Computed values

monoclinic Cu2AuGe4 (copper gold germanide) (#12) was studied in DFT (r2SCAN), where its Cu–Ge nearest-neighbor distance equals 2.47 Å and its Cu–Au nearest-neighbor distance equals 2.61 Å.
hexagonal AgAuZn intermetallic (#187) was studied in DFT (r2SCAN), where its Au–Zn nearest-neighbor distance equals 2.57 Å and its smallest silver–silver separation d_min equals 2.89 Å.
triclinic InPSeS3 (#1) was studied in r2SCAN+rVV10, where its P–S nearest-neighbor distance equals 2.05 Å, its P–Se nearest-neighbor distance equals 2.21 Å and its In–S nearest-neighbor distance equals 2.50 Å.
Within DFT (r2SCAN), Zr3Mn2Ga6 (Pmmn) is found to have a Mn–Ga nearest-neighbor distance of 2.56 Å, a smallest gallium–gallium separation d_min of 2.59 Å and a Zr–Ga nearest-neighbor distance of 2.75 Å.
Within r2SCAN+rVV10, C6H16Cl2P2Sn (P-1) is found to have a C–H nearest-neighbor distance of 1.09 Å, a C–P nearest-neighbor distance of 1.81 Å, a Sn–P nearest-neighbor distance of 2.66 Å and a H–Cl nearest-neighbor distance of 2.69 Å.
Within DFT (r2SCAN), tetragonal YCo4Si2 (yttrium cobalt silicide) (#136) is found to have a Co–Si nearest-neighbor distance of 2.35 Å and an Y–Si nearest-neighbor distance of 2.81 Å.
Within DFT (r2SCAN), monoclinic CaAgGe2 (calcium silver germanide) (#11) is found to have a smallest germanium–germanium separation d_min of 2.45 Å, an Ag–Ge nearest-neighbor distance of 2.63 Å and a Ca–Ge nearest-neighbor distance of 3.00 Å.
Within DFT (r2SCAN), orthorhombic Y2Rh2Sb (yttrium rhodium antimonide) (#71) is found to have a smallest rhodium–rhodium separation d_min of 2.65 Å, a Rh–Sb nearest-neighbor distance of 2.70 Å and an Y–Rh nearest-neighbor distance of 2.91 Å.
Within DFT (r2SCAN), tetragonal ScIr2Zn intermetallic (#123) is found to have an Ir–Zn nearest-neighbor distance of 2.64 Å and a Sc–Ir nearest-neighbor distance of 2.75 Å.
BaPdGa (C2/m) was studied in DFT (r2SCAN), where its Pd–Ga nearest-neighbor distance equals 2.48 Å and its Ba–Pd nearest-neighbor distance equals 3.15 Å.
Within DFT (r2SCAN), tetragonal CaLaPd2 intermetallic (#123) is found to have a La–Pd nearest-neighbor distance of 3.10 Å and a Ca–Pd nearest-neighbor distance of 3.13 Å.
Gd5Mg3 (P4/mmm) was studied in DFT (r2SCAN), where its Gd–Mg nearest-neighbor distance equals 3.33 Å.
rhombohedral Nb3Mo(PO4)6 (#146) was studied in r2SCAN+U, where its P–O nearest-neighbor distance equals 1.49 Å, its Nb–O nearest-neighbor distance equals 1.94 Å and its Mo–O nearest-neighbor distance equals 2.09 Å.
Within r2SCAN+rVV10, RbAg2CuSe2 (Pnnm) is found to have a Cu–Se nearest-neighbor distance of 2.27 Å, an Ag–Se nearest-neighbor distance of 2.64 Å and a Rb–Se nearest-neighbor distance of 3.39 Å.
Within DFT (r2SCAN), rhombohedral BaSr2Pt7B2 (barium strontium platinum boride) (#166) is found to have a Pt–B nearest-neighbor distance of 2.18 Å, a smallest platinum–platinum separation d_min of 2.79 Å, a Ba–Pt nearest-neighbor distance of 3.20 Å and a Sr–Pt nearest-neighbor distance of 3.30 Å.
orthorhombic C7H11LaN10O6 (#24) was studied in r2SCAN+rVV10, where its O–H nearest-neighbor distance equals 0.97 Å, its C–H nearest-neighbor distance equals 1.08 Å, its C–O nearest-neighbor distance equals 1.26 Å, its smallest nitrogen–nitrogen separation d_min equals 1.31 Å, its C–N nearest-neighbor distance equals 1.33 Å and its La–O nearest-neighbor distance equals 2.41 Å.